Simulation summary

Compound & Symmetry & System & experiment & Method & Remark & Surface energy [J/m²] \\
\hline
(010) TiO$_2$ surface & No. 62 & 5.7 Å slab & TiO2 (rutile, P42/mnm): mean surface energy = 2.2 J/m² (anhydrous surface) & LDA & doubtful: it includes the strain energy of another functional's geometry & 0.41 \\
(100) α-PbO2-type GeO$_2$ surface & No. 60 & 8.6 Å slab & - & PBE & doubtful: it includes the strain energy of another functional's geometry & 1.43 \\
(11$\bar{2}$0) TiTaCN surface & No. 160 & 9.2 Å slab & - & PBE & doubtful: it includes the strain energy of another functional's geometry & 2.97 \\
(11$\bar{2}$0) ordered Sc$_{0.5}$Ga$_{0.5}$N surface & No. 156 & 8.4 Å slab & - & PBE & - & 1.32 \\
(001) TaNi$_3$ surface & No. 59 & 13.5 Å slab & - & LDA (VWN) & doubtful: it includes the strain energy of another functional's geometry & 3.04 \\
(110) RuCoAl$_2$ surface & No. 123 & 10.3 Å slab & - & PBEsol & - & 2.46 \\
rock-salt SrTe & Fm-3m & (110) surface, 9.4 Å film & - & PBEsol & - & 0.62 \\
(11$\bar{2}$0) ordered W$_{0.5}$Mo$_{0.5}$C surface & No. 187 & 8.7 Å slab & - & PET-MAD-S 1.6 (machine-learned potential) & - & 3.71 \\
(11$\bar{2}$0) L11 CoPt surface & - & 5.3 Å slab & - & SevenNet-0 (machine-learned potential) & - & 2.28 \\
(11$\bar{2}$0) MgPbO$_3$ surface & No. 161 & 5.4 Å slab & - & MACE-MPA-0+D3(BJ) (machine-learned potential) & - & 1.32 \\
(10$\bar{1}$0) ZrRu$_2$ surface & No. 194 & 8.9 Å slab & - & SevenNet-0 (machine-learned potential) & - & 2.00 \\
(11$\bar{2}$0) In$_2$AlSb$_3$ surface & No. 156 & 4.5 Å slab & - & PET-OMAD-S (machine-learned potential) & - & 0.42 \\
TiGeO4 & Cmmm & (100) surface, 12.8 Å film & - & PBEsol & - & 0.64 \\
(10$\bar{1}$0) wurtzite InP surface & - & 14.6 Å slab & InP (F-43m): surface energy = 0.86 J/m² ((110) face, fracture surface energy) & PBE+D3(BJ) & doubtful: it includes the strain energy of another functional's geometry & 0.74 \\
(100) ordered PtGe$_{0.5}$Si$_{0.5}$ surface & No. 51 & 4.9 Å slab & - & rev-vdW-DF2 & doubtful: it includes the strain energy of another functional's geometry & 0.89 \\
(010) Li$_2$CuO$_2$ surface & No. 71 & 7.4 Å slab & - & MACE-MPA-0 (machine-learned potential) & - & 0.67 \\
(001) face-centered cubic Zr surface & - & 8.9 Å slab & Zr (α (hcp), P63/mmc): mean surface energy = 1.9 J/m² & LDA & doubtful: it includes the strain energy of another functional's geometry & 1.66 \\
(001) C49 TiSi$_2$ surface & - & 5.4 Å slab & - & SevenNet-l3i5 (machine-learned potential) & - & 1.78 \\
LaAuGe & P63mc & (11-20) surface, 4.5 Å film & - & WC & doubtful: it includes the strain energy of another functional's geometry & 1.38 \\
(010) Pt$_2$AuAg surface & No. 12 & 5.6 Å slab & - & EAM (force field) & - & 1.72 \\
(111) K$_2$MoCl$_6$ surface & No. 225 & 11.2 Å slab & - & PBEsol & - & 0.07 \\
Ga3Al2AsSb4 & Cm & (010) surface, 6.4 Å film & - & SCAN & doubtful: it includes the strain energy of another functional's geometry & 0.67 \\
Cd3SSeTe & P3m1 & (11-20) surface plane, 8.7 Å thin film & - & PBE & doubtful: it includes the strain energy of another functional's geometry & 0.19 \\
(11$\bar{2}$0) ordered ZnSe$_{0.5}$Te$_{0.5}$ surface & No. 156 & 8.3 Å slab & - & PBEsol+U & doubtful: it includes the strain energy of another functional's geometry & 0.30 \\
Au2In3Sn & R-3m & (10-11) surface, 12.0 Å film & - & r2SCAN & doubtful: it includes the strain energy of another functional's geometry & 0.65 \\
(0001) C40 NbSi$_2$ surface & - & 6.6 Å slab & - & PET-OMAD-S (machine-learned potential) & - & 2.13 \\
(110) L10 NiCu surface & - & 10.5 Å slab & - & WC & - & 2.52 \\
galena (PbS) & - & (001) facet, 15.0 Å slab & - & PBE & - & 0.19 \\
(110) zinc-blende CdS surface & - & 10.3 Å slab & - & Stillinger-Weber (force field) & - & 0.92 \\
AgPdMn2As2 & P-4m2 & (001) surface, 6.5 Å film & - & PET-OMat-S (machine-learned potential) & not the ground state & 0.54 \\
(010) InGa$_4$As$_3$Sb$_2$ surface & No. 8 & 4.2 Å slab & - & PET-OMAD-S (machine-learned potential) & - & 0.47 \\
(101) Bi$_2$O$_2$Se surface & No. 139 & 11.1 Å slab & - & revPBE & doubtful: it includes the strain energy of another functional's geometry & 0.21 \\